amorphous InGaZnO4 of low density (4.75 g/cm³), O atom (bonded to 2 Ga and 1 Zn at 1.82 to 1.94 Å) (the lower in coupling of 2 such), defect-free, quenched sample 6
functional: HSE06 on r2SCAN geometries
remark: such values missed their lab check; a learned potential made the glass
¹⁷O quadrupolar coupling constant C_Q: 5.45 MHz